{"compound": "H at an interstitial site near the interface between the WSe2 monolayer and its amorphous HfO2 overlayer", "system": "0.4 Å into the monolayer WSe2 from interface 1, bonded to 1 O at charge +1, bonded to 1 Hf at charge -1", "method": "r2SCAN+rVV10", "remark": "one site in one model; shallow levels aren't counted; its depth differs with its charge", "most stable charge state for E_F at the valence band maximum of monolayer WSe2 [e]": 1, "ground-state defect charge q with ε_F at the monolayer WSe2 conduction-band minimum [e]": -1}